First-principles data

DD-PBE0 on HSE06 geometries predicts that Cu incorporated on the Ge sublattice (Cu$_{\mathrm{Ge}}$) in rutile GeO$_{2}$ [P4$_{2}$/mnm, #136] (charge 0, spin 3/2, about Cs symmetry, nucleus: O with 2 Ge at 1.82 to 1.87 Å and 1 Cu at 1.94 Å, 1.94 Å from the atom with the most spin) has an isotropic ¹⁷O hyperfine constant A$_{iso}$ of -20.5 MHz, an axial component of the ¹⁷O hyperfine tensor, (A∥ − A$_{iso}$)/2 of -7.59 MHz, a C$_{Q}$(¹⁷O) of 8.35 MHz and a Voronoi atomic spin population ρ of 0.129 electrons.
HSE06 on r²SCAN+rVV10 geometries gives wurtzite AlN with Sr on 25% of the cation sites and Zr on 25% of the cation sites (stress-free, one quasi-random Al24Sr12Zr12N48 cell, lowest unconstrained path found for polarization reversal in 48 formula units) a theoretical bandgap energy (at the transition state) of 2.63 eV.
r²SCAN on HSE06 geometries predicts that a vacancy–Sc defect pair (V$_{\mathrm{O}}$–Sc$_{\mathrm{Zr}}$) in monoclinic O$_{2}$Zr (charge 0, spin 1/2, on the O site with 3 Zr at a mean 2.09 Å, about C1 symmetry, nucleus: Sc with 6 O at 2.06 to 2.22 Å, part of the defect, 4.16 Å from the atom with the most spin) (remark: transition-metal guests' couplings missed their lab check) has an isotropic ⁴⁵Sc hyperfine coupling constant A$_{iso}$ of 40.7 MHz and a (A$_{∥}$ − a$_{iso}$)/2 for the ⁴⁵Sc nucleus of 7.03 MHz.
HSE06 hybrid DFT predicts that Ca on Ga's site next to Zn on Ga's site in wurtzite GaN [P63mc] (charge -1, spin 1/2, about Cs symmetry, nucleus: Ga with 4 N at 1.94 to 1.95 Å, 3.35 Å from the atom with the most spin) (remark: the isotropic part lacks core polarization) has an isotropic hf interaction constant a of ⁶⁹Ga of -8.04 MHz and a ⁶⁹Ga anisotropic hyperfine parameter b (A∥ = a + 2b) of 0.49 MHz.
HSE06-D3(BJ)//r²SCAN+rVV10 gives the reaction NiCl2(NH3)* + 2 H* (on O) → Ni vacancy holding 2 H + NiCl2(NH3)(g) at a top Ni atom (originally bonded to 5 O) on bare NiO(100) (1.38 nm² cell) (remark: not checked against measurements) a desorption energy of the volatile etch product of 2.97 eV.
r2SCAN meta-GGA gives a Ga atom (bonded to 5 O; 3.16 Å from the defect) at interstitial H (charge -1; as H on metal; nearest metals Ga at 1.9 Å, In at 1.9 Å, Ga at 3.0 Å, Ga at 3.2 Å and Ga at 3.5 Å) in In-Ga-O in the amorphous phase (In:Ga at. ratio 1:5) (remark: not checked against measurements; a learned potential made the glass; usually not the lowest form at this charge; without the cell's charged background, about 0.2 eV higher per unit of positive charge; with the core hole its sign may differ) an initial-state Ga 1s core-level binding energy shift relative to the Ga average in the defect-free film of -0.15 eV and an initial-state Ga 1s core-level binding energy shift relative to the same atom in the defect-free structure of -0.06 eV.
rev-vdW-DF2 predicts that an adsorbed silver cluster of 3 atoms on single-layer MoSe$_{2}$ (unreacted with the surface) (remark: the same calculation in r2SCAN+rVV10 missed its lab check; the program warned about an electronic state) has a flat-lying to heaped or upright conversion energy of -0.23 eV.
DD-PBE0 on HSE06 geometries gives a P–P defect pair (P$_{\mathrm{In}}$–P$_{\mathrm{In}}$) in InP (charge -1, spin 1/2, about C1 symmetry, nucleus: In with 4 P at 2.56 to 2.57 Å, 4.45 Å from the atom with the most spin) (remark: this charge is never the stable one; the isotropic part lacks core polarization) an A$_{iso}$(¹¹⁵In) of 116 MHz and a b(¹¹⁵In) (A∥ = a + 2b) of 8.53 MHz.
PBE0-D3(BJ)/SMD//B3LYP-D4 predicts that Si-H bond cleavage in Si(OSiH$_{3}$)$_{2}$(SiH$_{3}$)-H (cluster model of Si native oxide) by aqueous NH$_{2}$O⁻ (3 further explicit waters, etchant at 1 mol/L, associative path) (remark: this method missed its lab check) has a ΔG‡ at 25 °C (maximum rise in G from the reactants or any prior minimum) of 47.1 kJ mol⁻¹ and a log10 of the pseudo-first-order Eyring rate constant per bond in s⁻¹ at 25 °C and 1 mol/L etchant of 4.5.
rev-vdW-DF2 gives the band of the bend of OH bonded to two Hf (the 4th highest in wavenumber of 5 such; 2 modes per cell) at the reacting site after the step O-H* + (O)2HfCl2* → (O)3HfCl* + HCl (earlier: HfCl4 binds at O-H and loses Cl as HCl, then the grafted group loses Cl as HCl to another O-H; one surface proton had also moved) on hydroxylated monoclinic HfO2(001), with 7.6 bridging OH per nm² (1.1 nm² cell) (remark: not checked against measurements; the product may have lower forms) an I$_{IR}$ per cell (E ⊥ surface) of 29 km/mol.
PBEsol on HSE06 geometries predicts that interstitial H (charge +1; 5.6 Å into the monoclinic HfO2 from the interface; nearest its centre are H at 0.0 Å, O at 1.0 Å and O at 2.1 Å) in a stack of monoclinic HfO$_{2}$(001) film on an amorphous SiO$_{2}$ substrate (remark: atoms' shifts narrowly missed their lab check; one small model of the interface) has a defect-induced ΔE$_{B}$(O 1s) (initial state, one atom 3.1 Å from the defect center, higher of 2 distinct values there) of 0.31 eV, a defect-induced initial-state O 1s CLS of a single atom at 3.3 Å from the centre of the defect of 0.18 eV, a defect-induced initial-state Hf 4f CLS of a single atom at 3.3 Å from the centre of the defect of 0.18 eV and a defect-induced initial-state Hf 4f CLS of a single atom at 3.4 Å from the centre of the defect of 0.21 eV.
rev-vdW-DF2 predicts that the reaction HCHO* → CH2* + O* on Ru(0001) precovered with 1.9 (Cp) per nm² (1.59 nm² cell) (remark: this method missed its lab check on clean surfaces' barriers; the clean surface's cell may differ in width) has a change in transition-state energy from the clean surface, with both energies relative to the gas of 0.06 eV.
DD-PBE0 on HSE06 geometries predicts that Ca on Si's site in 4H-SiC [P63mc] (4H polytype, charge 0, spin 1, on the quasi-cubic site of Si, about Cs symmetry, nucleus: C with 4 Si at 1.87 to 1.90 Å, 2.76 Å from the atom with the most spin, mean of 2 alike) has a carbon-13 contact hyperfine coupling of 7.41 MHz, a ¹³C anisotropic hyperfine parameter b (A∥ = a + 2b) of 3.53 MHz and a Voronoi atomic spin population ρ of 0.061 electrons.
ωB97M-V//ωB97X-D3(BJ) predicts that the gas-phase protolysis WBr4I + HI → WBr3I2 + HBr (remark: this method missed its lab check on transition metals' reaction enthalpies; strong spin-orbit coupling is left out) has a ΔH$_{r}$(T = 298 K) of 4.8 kJ mol⁻¹, a Gibbs free energy of reaction at 100 °C and 1 bar of 6.8 kJ mol⁻¹, a Gibbs free energy of reaction at 200 °C and 1 bar of 7.3 kJ mol⁻¹, a Gibbs free energy of reaction at 300 °C and 1 bar of 7.7 kJ mol⁻¹ and a Gibbs free energy of reaction at 400 °C and 1 bar of 8.2 kJ mol⁻¹.
LAK ΔSCF on r²SCAN geometries gives an In atom (neighbours O at 2.13, 2.17, 2.19, 2.20 and 2.37 Å; H at 1.91 Å; nearest metal Zn at 2.75 Å; 1.91 Å from the defect) at interstitial H (charge -1; as H on metal; nearest metals In at 1.9 Å, In at 1.9 Å, In at 3.2 Å, In at 3.2 Å and In at 3.5 Å) in In-Zn-O in the amorphous phase (In:Zn at. ratio 5:1) (remark: not checked against measurements; a learned potential made the glass; usually not the lowest form at this charge; includes a lasting rearrangement of the glass; without the cell's charged background, about 0.2 eV higher per unit of positive charge) an In 3d core-level binding energy shift relative to the In average in the defect-free film of 0.05 eV.
r²SCAN+rVV10 gives a C atom (bonded to 2 H, C and Ga; one of 3 alike) of intact adsorbed GaEt3 on bare MgO(100) surface (coverage 0.71 per nm²) a carbon–hydrogen bond length of 1.10 Å, a d_C-C of 1.53 Å, a carbon–gallium bond length of 2.03 Å and a height above the topmost non-hydrogen atom of the adsorbate-free surface of 2.7 Å.